compound	system	method	remark	energy of the conduction-band valley at fractional position 0.33 along the Γ→Z line relative to the conduction-band minimum, undoped host [eV]	Δ energy of the conduction valley 0.33 of the way from Γ to Z above the CBM, doped vs. undoped [eV]
Si3Ge (P-4m2) with Be on 6.25% of the Ge sites (7.5×10²⁰ cm⁻³)	ordered alloy, periodic array of neutral dopants, at the undoped r2SCAN lattice, no spin-orbit coupling	LAK on r2SCAN geometries	not checked against measurements	0.156	-0.022
Si3Ge (P-4m2) with Cd on 6.25% of the Ge sites (7.5×10²⁰ cm⁻³)	ordered alloy, periodic array of neutral dopants, at the undoped r2SCAN lattice, no spin-orbit coupling	TASK on r2SCAN geometries	not checked against measurements; its carriers are neither clearly free nor bound	0.254	-0.027